r2SCAN predicts that ThSiO4 (I41/amd, tetragonal) has a density ρ of 6.65 g/cm^3, a decomposition energy (negative if stable) of -19 meV/atom and a cohesive energy of 7.29 eV/atom. In the lab, ThSiO4 (I41/amd) shows a density of 6.7 g/cm³ (tetragonal, 298 K). r2SCAN+rVV10 predicts that Tm3N2 (P-3m1, trigonal) has a density ρ of 10.55 g/cm^3 and a N(E_F) of 0.28 per eV per atom. r2SCAN predicts that chalcopyrite-type BeSiP2 has a density ρ of 2.46 g/cm^3, a decomposition energy (negative if stable) of -153 meV/atom and a cohesive energy of 4.26 eV/atom. r2SCAN gives ZnMgK2F6 (P4/mmm, tetragonal) a density ρ of 3.62 g/cm^3, a decomposition energy (negative if stable) of 1 meV/atom and a cohesive energy of 4.22 eV/atom. r2SCAN+rVV10 gives TiMnSe4 (P2/m, monoclinic) a density ρ of 5.35 g/cm^3, a decomposition energy (negative if stable) of 27 meV/atom, a cohesive energy of 4.17 eV/atom and a N(E_F) of 0.31 per eV per atom. r2SCAN predicts that YLi4As2 (R-3m, rhombohedral) has a density ρ of 3.73 g/cm^3, a decomposition energy (negative if stable) of 34 meV/atom, a cohesive energy of 3.27 eV/atom and a N(E_F) of 0.24 per eV per atom. r2SCAN predicts that CdNi6La12 (Im-3, cubic) has a density ρ of 6.65 g/cm^3, a decomposition energy (negative if stable) of -13 meV/atom, a cohesive energy of 4.26 eV/atom and a N(E_F) of 0.93 per eV per atom. r2SCAN gives Al6C3N2 (C2/m, monoclinic) a density ρ of 3.06 g/cm^3 and a cohesive energy of 5.57 eV/atom. When Al6C3N2 (R-3m) is measured, the density is 3.04 g/cm³.